First-principles data

With transition-state theory on rev-vdW-DF2//r2SCAN+rVV10, we obtain for the reaction O-H* + Hf(NMe2)4 → O-Hf(NMe2)3* + HNMe2 (Hf(NMe2)4 = tetrakis(dimethylamido)hafnium) at a full inhibitor layer of acetylacetone (enol) (bound by Hacac + OH* → C5H7O2* + H2O; 3.0 per nm²) on hydroxylated m-ZrO₂(-111) with 4.5 × 10¹⁴ bridging OH/cm² (cell footprint 1.33 nm², gas pressure set to 10 Pa) (remark: not checked against measurements; a higher saddle may lie on the way; an unconfirmed saddle; the separated products may be too high; with estimated vibrations) a base-10 logarithm of the per-site net rate in s⁻¹ at 150 °C, assuming no competing reactions of -38.7, a base-10 logarithm of the per-site net rate in s⁻¹ at 250 °C, assuming no competing reactions of -32.7 and a base-10 logarithm of the per-site net rate in s⁻¹ at 350 °C, assuming no competing reactions of -28.6.

With transition-state theory on rev-vdW-DF2//r2SCAN+rVV10, we obtain for the reaction N-H* + Ru(EtCp)2 → N-Ru(EtCp)* + EtCpH (Ru(EtCp)2 = bis(ethylcyclopentadienyl)ruthenium) at a full inhibitor layer of acetylacetone (enol) (bound by Hacac + NH2* → C5H7O2* + NH3; 3.4 per nm²) on amorphous Si₃N₄ film surface with NH₂ and NH site densities of 4.3 and 4.3 nm⁻², respectively (cell footprint 1.16 nm², gas pressure set to 10 Pa) (remark: not checked against measurements; from a constrained structure, not a true saddle; its edge-sharing tetrahedra may be unusually reactive; one patch of a glass that a learned potential made; the final products' energy is unknown; the slab has a lower form; with estimated vibrations) a base-10 logarithm of the per-site net rate in s⁻¹ at 150 °C, assuming no competing reactions of -69.6, a base-10 logarithm of the per-site net rate in s⁻¹ at 250 °C, assuming no competing reactions of -56.6 and a base-10 logarithm of the per-site net rate in s⁻¹ at 350 °C, assuming no competing reactions of -47.7.

With transition-state theory on ωB97M-V//r2SCAN+rVV10, we obtain for the reaction O-H* + Ru(EtCp)2 → O-Ru(EtCp)* + EtCpH (Ru(EtCp)2 = bis(ethylcyclopentadienyl)ruthenium) on model SiOCH: methylated a-SiO₂, 2.8 Si-CH₃ nm⁻², 1.4 OH nm⁻² (cell footprint 1.45 nm², gas pressure set to 10 Pa) (remark: r2SCAN+rVV10 missed its lab check on sticking probabilities; a higher saddle may lie on the way; one patch of a glass that a learned potential made; the product can fall back, so it assumes a further step that takes 1 s; the slab may have a lower form) a base-10 logarithm of the per-site net rate in s⁻¹ at 150 °C, assuming no competing reactions of -19.5, a base-10 logarithm of the per-site net rate in s⁻¹ at 250 °C, assuming no competing reactions of -15.1, a base-10 logarithm of the per-site net rate in s⁻¹ at 350 °C, assuming no competing reactions of -12.5 and a base-10 logarithm of the per-site net rate in s⁻¹ at 450 °C, assuming no competing reactions of -10.9.

Calculations on the reaction HfCp(OMe)3 → Hf(C5H5)(OMe)2* + OMe* (HfCp(OMe)3 = (cyclopentadienyl)trimethoxohafnium) at a full inhibitor layer of butanethiol (bound by BuSH → C4H9S* + ½ H2; 5.7 per nm²) on bare (0001) face of ruthenium (cell footprint 1.57 nm², gas pressure set to 10 Pa) with transition-state theory on r2SCAN+rVV10 (remark: not checked against measurements; a structure isn't fully relaxed; from a constrained structure, not a true saddle; the final products' energy is unknown; with estimated vibrations) yield a base-10 logarithm of the per-site net rate in s⁻¹ at 150 °C, assuming no competing reactions of -81.1, a base-10 logarithm of the per-site net rate in s⁻¹ at 250 °C, assuming no competing reactions of -66.7 and a base-10 logarithm of the per-site net rate in s⁻¹ at 350 °C, assuming no competing reactions of -56.8.

Calculations on the reaction MoF6 → MoF5* + F* at a full inhibitor layer of aniline (bound by aniline → C6H6N* + ½ H2; 2.0 per nm²), less one molecule per cell, on bare (110) face of tungsten (cell footprint 1.48 nm², gas pressure set to 10 Pa) with transition-state theory on optB88-vdW//r2SCAN+rVV10 (remark: not checked against measurements; from a constrained structure, not a true saddle; other bonds change too; with estimated vibrations) yield a base-10 logarithm of the per-site net rate in s⁻¹ at 250 °C, assuming no competing reactions of 4.2, a base-10 logarithm of the per-site net rate in s⁻¹ at 400 °C, assuming no competing reactions of 4.1 and a base-10 logarithm of the per-site net rate in s⁻¹ at 550 °C, assuming no competing reactions of 4.1.

With transition-state theory on rev-vdW-DF2//r2SCAN+rVV10, we obtain for the reaction HfCp2Cl2 → Hf(C5H5)2Cl* + Cl* (HfCp2Cl2 = dichlorobis(cyclopentadienyl)hafnium) at a full inhibitor layer of aniline (bound by aniline → C6H6N* + ½ H2; 5.4 per nm²), less one molecule per cell, on bare (111) face of copper (cell footprint 1.48 nm², gas pressure set to 10 Pa) (remark: not checked against measurements; a product has no bond to the surface, and might desorb; a surface atom is drawn up, over an unknown barrier; from a constrained structure, not a true saddle; the product can fall back, so it assumes a further step that takes 1 s; with estimated vibrations) a base-10 logarithm of the per-site net rate in s⁻¹ at 150 °C, assuming no competing reactions of -34.0, a base-10 logarithm of the per-site net rate in s⁻¹ at 250 °C, assuming no competing reactions of -30.0 and a base-10 logarithm of the per-site net rate in s⁻¹ at 350 °C, assuming no competing reactions of -27.3.

With transition-state theory on optB88-vdW//r2SCAN+rVV10, we obtain for the reaction BuSH → SBu* + H* (by S-H scission; BuSH = butanethiol) on amorphous HfO₂ with 6.7 OH/nm² (cell footprint 1.19 nm², gas pressure set to 10 Pa) (remark: r2SCAN+rVV10 missed its lab check on sticking probabilities; one patch of a glass that a learned potential made; the product can fall back, so it assumes a further step that takes 1 s; the product is barely a minimum; with estimated vibrations) a base-10 logarithm of the per-site net rate in s⁻¹ at 150 °C, assuming no competing reactions of -4.0, a base-10 logarithm of the per-site net rate in s⁻¹ at 250 °C, assuming no competing reactions of -5.9, a base-10 logarithm of the per-site net rate in s⁻¹ at 350 °C, assuming no competing reactions of -7.2 and a base-10 logarithm of the per-site net rate in s⁻¹ at 450 °C, assuming no competing reactions of -8.2.

Calculations on the reaction F* + aniline → NHPh* + HF on a-Al₂O₃ (F coverage: 7.2 nm⁻²) (cell footprint 1.11 nm², gas pressure set to 10 Pa) with transition-state theory on optB88-vdW//r2SCAN+rVV10 (remark: r2SCAN+rVV10 missed its lab check on sticking probabilities; includes a rearrangement of the surface; one patch of a glass that a learned potential made; the slab has a lower form) yield a base-10 logarithm of the per-site net rate in s⁻¹ at 150 °C, assuming no competing reactions of -13.9, a base-10 logarithm of the per-site net rate in s⁻¹ at 250 °C, assuming no competing reactions of -8.4, a base-10 logarithm of the per-site net rate in s⁻¹ at 350 °C, assuming no competing reactions of -4.9 and a base-10 logarithm of the per-site net rate in s⁻¹ at 450 °C, assuming no competing reactions of -2.8.

Calculations on the reaction [C4H9O3P]H* + MoCl5 → [C4H9O3P]MoCl4* + HCl at a full inhibitor layer of butylphosphonic acid (bound by BuPO3H2 → PC4H10O3* + ½ H2; 5.9 per nm²), less one molecule per cell, on bare (110) face of molybdenum (cell footprint 1.54 nm², gas pressure set to 10 Pa) with transition-state theory on rev-vdW-DF2//r2SCAN+rVV10 (remark: not checked against measurements; each molecule is taken to wait as the bound ion; from a constrained structure, not a true saddle; the adsorbed precursor is ionized, so this holds only at about one per cell; the reference layer relaxed to a lower form; with estimated vibrations) yield a base-10 logarithm of the per-site net rate in s⁻¹ at 250 °C, assuming no competing reactions of -15.2, a base-10 logarithm of the per-site net rate in s⁻¹ at 400 °C, assuming no competing reactions of -9.5 and a base-10 logarithm of the per-site net rate in s⁻¹ at 550 °C, assuming no competing reactions of -7.7.

With transition-state theory on rev-vdW-DF2//r2SCAN+rVV10, we obtain for the reaction [C5H7O2]* + MoCp2H2 → H* + [C5H7O2]MoH(C5H5)2* (MoCp2H2 = bis(cyclopentadienyl)dihydridomolybdenum) at a full inhibitor layer of acetylacetone (enol) (bound by Hacac → C5H7O2* + ½ H2; 3.4 per nm²) on clean TiN (100) facet (cell footprint 1.78 nm², gas pressure set to 10 Pa) (remark: not checked against measurements; a structure isn't fully relaxed; from a constrained structure, not a true saddle; the final products' energy is unknown; with estimated vibrations) a base-10 logarithm of the per-site net rate in s⁻¹ at 150 °C, assuming no competing reactions of -69.0, a base-10 logarithm of the per-site net rate in s⁻¹ at 250 °C, assuming no competing reactions of -56.0 and a base-10 logarithm of the per-site net rate in s⁻¹ at 350 °C, assuming no competing reactions of -47.1.

Calculations on the reaction [C5H13O2Si]* + Ru(tmm)(CO)3 → [C5H13O2Si]Ru(tmm)(CO)2* + CO (Ru(tmm)(CO)3 = tricarbonyl(trimethylenemethane)ruthenium) at a full inhibitor layer of trimethoxy(propyl)silane (bound by Si(nPr)(OMe)3 + H* → SiC5H13O2* + CH4O; 2.0 per nm²), less one molecule per cell, on amorphous TiO2 with 4.1 OH per nm² (1.46 nm² cell, gas at 10 Pa) with transition-state theory on optB88-vdW//r2SCAN+rVV10 (remark: not checked against measurements; one patch of a glass that a learned potential made; with estimated vibrations) yield a base-10 logarithm of the per-site net rate in s⁻¹ at 150 °C, assuming no competing reactions of -14.7, a base-10 logarithm of the per-site net rate in s⁻¹ at 250 °C, assuming no competing reactions of -12.1 and a base-10 logarithm of the per-site net rate in s⁻¹ at 350 °C, assuming no competing reactions of -10.3.

Calculations on the reaction EtOH → OEt* + H* (by O-H scission; EtOH = ethanol) on bare (111) face of platinum (cell footprint 1.07 nm², gas pressure set to 10 Pa) with transition-state theory on r2SCAN+rVV10 (remark: this method missed its lab check on sticking probabilities; assumes that the H is carried off; its electronic state is in doubt; with estimated vibrations) yield a base-10 logarithm of the per-site net rate in s⁻¹ at 150 °C, assuming no competing reactions of 1.3, a base-10 logarithm of the per-site net rate in s⁻¹ at 250 °C, assuming no competing reactions of 1.0, a base-10 logarithm of the per-site net rate in s⁻¹ at 350 °C, assuming no competing reactions of 0.9 and a base-10 logarithm of the per-site net rate in s⁻¹ at 450 °C, assuming no competing reactions of 0.8.